DFT results

1. SnGeSiN4 (Cm), neutral antisite Ge on the Sn sublattice (Ge_Sn), 28-atom cell: HSE06@PBE computed widest band gap in the vicinity of the Fermi level 2.227 eV, computed HOMO-LUMO gap 2.227 eV
2. InGaS3 (Cm): DFT (PBEsol) electron effective mass m* 0.21 m_0
3. ordered WSe1.75S0.25, Sb on the W site (Sb_W) (next to 6 Se) in a sheet, 8.33% Sb: hybrid DFT (HSE06) (remark: doubtful: the k-mesh, or the interpolation on it, may be too coarse) ionization potential (IP) 5.1 eV
4. 2H-VS2 (P63/mmc): DFT (LDA) (remark: doubtful) ΔH_f -1.2 eV atom⁻¹
5. ZrO2, (001) film, about 8 Å thick, with S for the outermost O: PBE+SOC ionization potential (IP) 6.5 eV
6. HfZrO3S (Pmm2), neutral S vacancy, 24-atom cell, from the pure elements: DFT (r2SCAN) energy of formation 4.4 eV
7. Al4Ni3Pt (Cmmm), (100) surface, 8.7 Å film: DFT (PBEsol) mean nearest-neighbour distance 2.463 angstrom, slab thickness between the outermost nuclei 8.397 angstrom, min. internuclear distance 2.414 angstrom
8. NiCoW2 (Pmmm), (110) surface, 4.3 Å film: AM05 near-Fermi-level density of states (DOS, window half-width ≈ 0.2 eV) 1.232 states/eV per atom
9. Sn3CaSe3S (Pm-3m): DFT (r2SCAN) bulk modulus B 54 GPa
10. β1-ZnNi, (110) surface, 11.5 Å film: DFT (PBEsol) (remark: doubtful: it includes the strain energy of another functional's geometry) specific surface energy 1.9 J/m²
11. ordered W0.25Mo0.75Te2 (P-6m2), Se on the Te site (Se_Te) (site 2 of 4), 1 in 24: rVV10 ΔE_sub -0.5 eV
12. GaS (R3m), sheet, 1 layer: DFT (LDA) electron affinity (EA) 4.0 eV
13. W2AlAgO8 (P2/c): SCAN (remark: doubtful: it includes the strain energy of another functional's geometry) ΔH_f -2.3 eV atom⁻¹
14. α-Sn (Fd-3m), (001) surface, 14.9 Å film, hydrogen-capped: DFT (LDA) (remark: doubtful) work function φ 4.9 eV
15. Ga2InPAs2 (P3m1), (11-20) surface, 4.0 Å film: hybrid DFT (HSE06) electron affinity (EA) 3.3 eV
16. rutile RuO2, F on the O site (F_O), 1 in 16: DFT (PBE) near-Fermi-level density of states (DOS, window half-width ≈ 0.4 eV) 0.609 states/eV per atom